compound; symmetry; case; measured; functional; remark; result
GaAl2ScN4; Cmmm; -; -; SevenNet-l3i5 (machine-learned potential); -; lowest optical-branch frequency at the BZ center (negative for an imaginary mode) 135.1 1/cm
AlNa3F6; I4/mmm; at 20 GPa; -; HSE06 hybrid DFT; doubtful; harmonic average of the effective mass of holes over crystal directions 4.503 m0
Cu3NiPd; C2/c; on the lattice of PdAuCu3; -; HSE06 hybrid DFT; -; calculated energy gap 0.00 eV
Ni4Ir3W; I4/mmm; -; -; PBEsol+DMFT; -; "largest long-lived d-shell local moment in the paramagnetic state 0.062 μB; largest instantaneous d-shell magnetic moment 1.054 μB; quasiparticle mass enhancement 1.165"
tetragonal PbTiO3; P4mm; -; a = 3.897, c = 4.144 Å (tetragonal), density = 7.82 g/cm³ (macedonite, tetragonal, natural mineral); HSE06 hybrid DFT; -; "lattice parameter a 3.807 Å; cell parameter along the c axis 4.687 Å; density 7.406 g/cm3; mean nearest-neighbour distance 1.966 Å; smallest first-neighbour distance of oxygen 1.715 Å; first-shell O bond distance (max.) 1.974 Å"
Na2InNiF8; P2/m; -; -; DFT-LDA; doubtful: it includes the strain energy of another functional's geometry; ΔEf -2.53 eV/atom
Ru3Nb2Ti3; Cmmm; -; -; PET-OMat-S (machine-learned potential); -; ΔEf -0.41 eV/atom
Pd3IrY2; R-3m; at 4 GPa; -; HISS; -; calculated energy gap 0.00 eV
Os2BC; P-6m2; -; -; SevenNet-l3i5 (machine-learned potential); -; ΔEf 0.29 eV/atom
Pb4SSe3; Cmmm; -; -; revPBE0; -; calculated energy gap 1.44 eV
Co2SiGe; Cm; +0.8% uniaxial strain along [001]; -; GGA-PBEsol; -; atomic volume 12.2 A^3/atom
Cu2KRb3Sb2; Pm; -3.6% uniaxial strain along [100], other dimensions held; -; HSE06 hybrid DFT; -; calculated direct band gap 1.825 eV